Simulation summary

[PET-OMat-S (machine-learned potential)] Mn2SeTe [No. 8], under biaxial strain of -2% in the (010) plane (remark: doubtful): elastic strain energy = 3.586 meV atom⁻¹, half-trace of the in-plane stress tensor (compression negative) = -0.992 GPa
[r2SCAN] TiMgS3 [No. 99] (remark: doubtful): harmonic average of the effective mass of holes over crystal directions = 0.850 m_0
[PBE] Mg2SSe [No. 46]: ΔHf = -1.3 eV per atom
[AM05] WS3 [No. 129] (remark: doubtful: it relaxed to a cell whose proportions differ from the given one's by over 8%): ΔHf = -0.1 eV per atom
[r2SCAN] TiMoN2 [Cc]: unit cell dimension a = 5.742 Å, lattice constant b = 10.03 Å, lattice parameter c = 5.512 Å, ρ = 7.195 g/cm3, average distance from each atom to its closest neighbor = 2.133 Å, β (conventional cell) = 90.29 °
[PBE] ZrHfGe2O8 [No. 82], -1% strain applied along the [110] axis (remark: doubtful): harmonic average of the effective mass of holes over crystal directions = 1.473 m_0
[SevenNet-l3i5 (machine-learned potential)] GaIn2As3 [No. 44], under biaxial strain of -1% in the (001) plane (remark: without LO-TO splitting): highest-frequency Γ mode without LO–TO splitting = 223 cm^-1
[PET-MAD-S 1.6 (machine-learned potential)] ZrSi2NbN4 [No. 65]: ΔHf = -0.5 eV per atom
[r2SCAN] PtMnGeSi [No. 4]: net spin moment = 0.6 μ_B/atom
[rev-vdW-DF2] Ti4S5Se3 [No. 156], P3m1-type order, 30% pairs of dissimilar atoms: mean density of states in a window of roughly ±0.4 eV centred on EF = 0.409 states/eV per atom
[GLLB-SC] SnSiO4 [No. 65], same cell size and shape as TiSiO4: calculated electronic band gap = 5.7 eV
[RPBE] SnZr4Hf3 [No. 25]: mean density of states in a window of roughly ±0.2 eV centred on EF = 0.956 states/eV per atom